{"formula": "TaCu3 intermetallic", "sg": "No. 225", "xc": "rSCAN", "enthalpy of formation [eV atom⁻¹]": 0.13}
{"formula": "Bi2CuAgS2Te2", "sg": "No. 5", "xc": "DFT (PBEsol)", "enthalpy of formation [eV atom⁻¹]": -0.08}
{"formula": "TiZr2S3Se3", "sg": "No. 146", "xc": "r2SCAN+rVV10", "enthalpy of formation [eV atom⁻¹]": -1.62}
{"formula": "SrAg4In", "sg": "F-43m", "xc": "r2SCAN-L", "enthalpy of formation [eV atom⁻¹]": -0.20}
{"formula": "Cu2SnBr6", "sg": "R-3", "xc": "r2SCAN+D3(BJ)", "enthalpy of formation [eV atom⁻¹]": -0.74}
{"formula": "tin zirconium selenide (SnZrSe4)", "sg": "No. 82", "xc": "DFT (PBEsol)", "enthalpy of formation [eV atom⁻¹]": -0.58}
{"formula": "BaGaAs", "sg": "P3m1", "xc": "DFT-LDA", "enthalpy of formation [eV atom⁻¹]": -0.76}
{"formula": "potassium lithium lead oxide (K2Li2PbO4)", "sg": "No. 12", "xc": "MACE-MPA-0 (machine-learned potential)", "enthalpy of formation [eV atom⁻¹]": -1.57}
{"formula": "AuGaSn intermetallic", "sg": "No. 216", "xc": "DFT-LDA", "enthalpy of formation [eV atom⁻¹]": -0.18}
{"formula": "Ni4ZnSb", "sg": "C2/m", "xc": "RPA@r2SCAN", "enthalpy of formation [eV atom⁻¹]": -0.11}
{"formula": "Cu5Ga intermetallic", "sg": "No. 65", "xc": "DFT (r2SCAN)", "enthalpy of formation [eV atom⁻¹]": -0.07}
{"formula": "MoPd", "sg": "Pmma", "xc": "rev-vdW-DF2", "enthalpy of formation [eV atom⁻¹]": -0.04}